DFT results

tetragonal SmNaO2 (space group I4_1/amd) | SevenNet-l3i5 (machine-learned potential) | formation energy per atom -2.71 eV atom⁻¹